Simulation summary

## Hf₂S (P6₃/mmc), neutral V_S defect, 24-atom simulation cell
DFT (PBE) results
average DOS within approximately ±0.4 eV of the Fermi level: 0.479 states/eV per atom